Calculated properties

formula, system, method, remark, ¹⁷O quadrupole coupling constant (C_Q) [MHz]
low-density amorphous InGaZnO4 (4.75 g/cm³), "O atom (bonded to 3 In; 3.54 Å from the defect) at an O vacancy holding one H (charge +1; as H on metal; the missing O was bonded to 2 In and 1 Zn; nearest metals In at 2.1 Å, Zn at 2.5 Å, In at 2.6 Å, Zn at 2.9 Å and Zn at 3.7 Å)", LAK on r²SCAN geometries, such values missed their lab check; a learned potential made the glass, 5.16